## adsorbed Rh monomer on fully Cl-capped Si(111) (one Cl per topmost Si)
r2SCAN+rVV10 results
remark: this method missed its lab check on barriers; the adatom is metastable, as it's lower once it enters or rearranges the surface; it may sink or react before it hops; it lies within the top layers, so is no ordinary adatom; the saddle lies beneath the surface; may depend on the cell and k-mesh
lowest hopping diffusion barrier: 0.213 eV

## ordered Hf0.5Zr0.5O2 (Pc), W on the Hf site adjacent to a Hf vacancy, polar orthorhombic phase, alternating Hf/Zr (001) layers, charge state -3, S = 1/2, approximately C1 symmetry
r2SCAN on HSE06 geometries results
integrated spin density summed over all Hf sites: 0.01 electrons
integrated spin density summed over all O sites: 0.22 electrons
integrated spin density summed over all W sites: 0.72 electrons
integrated spin density summed over all Zr sites: 0.05 electrons

## hydroxylated monoclinic ZrO2(-111) surface bearing 4.5 bridging OH per nm², reaction O-H* + Zr(NEt2)4 → O-Zr(NEt2)3* + HNEt2 (first ligand exchange), lateral cell size 1.33 nm²
r2SCAN+rVV10 results
TS bond length of the new H-N bond: 1.42 Å
TS bond length of the new Zr-O bond: 2.17 Å
TS bond length of the scissile O-H bond: 1.11 Å
TS bond length of the scissile Zr-N bond: 2.28 Å
imaginary wavenumber of the transition state (lower limit): 600 1/cm

## CuAu-I ordered InGaAs2 (P-4m2), vacancy of Ga next to interstitial H, In and Ga in alternate (001) planes (the real alloy is mostly random), charge -2, Cs symmetry, local vibrational mode: the 2nd highest of 3, a bend or wag of H across its bond to As
RPBE at r2SCAN's lattice results
harmonic vibrational frequency (64-site supercell, single k-point): 539 1/cm

## product complex of the gas-phase protolysis Co(Me-amd)2 + HCl → Co(Me-amd)Cl + HMe-amd, quartet; HMe-amd: N,N'-dimethylacetamidine, Me-amd: N,N'-dimethylacetamidinate
PBE0-D3(BJ)//ωB97X-D3(BJ) results
remark: not checked against measurements
298 K enthalpy referenced to the isolated reactants: -165.8 kJ/mol

## Zn_1 on Au(111)
transition-state theory on PBEsol with r2SCAN+rVV10's prefactor results
remark: the same calculation in r2SCAN+rVV10 missed its lab check on barriers; the prefactor is assumed, and may be tenfold off
single-path rate of place exchange between adatom and surface atom at 25 °C: 1.4 s⁻¹
single-path rate of place exchange between adatom and surface atom at 100 °C: 400 s⁻¹
single-path rate of place exchange between adatom and surface atom at 250 °C: 240000 s⁻¹
single-path rate of place exchange between adatom and surface atom at 400 °C: 8.6e+06 s⁻¹

## zero-bias junction of w-ZnO(0001) with O-terminated IrO2(101) on both sides, 8 cation planes thick, rutile IrO2 strained to fit the film, abrupt single-domain model
r2SCAN+rVV10 results
remark: not checked against measurements; sensitive to spin; a band edge is near the Fermi level in r2SCAN+rVV10, so carriers may spill into the film
through-thickness electric field in the film (positive along P, negative against it): -4.2 MV/cm

## reaction Ni(CH3C(CH2)CH3)Cl* → NiCl* + CH3C(CH2)CH3* on Al-terminated NiAl(100)
harmonic transition-state theory on optB88-vdW//rev-vdW-DF2 results
remark: the same calculation in rev-vdW-DF2 missed its lab check on barriers; the barrier may be too low, as DFT didn't follow the whole path
log10(k_rev/s⁻¹) at 300 °C, per site at unit coverages: 5.3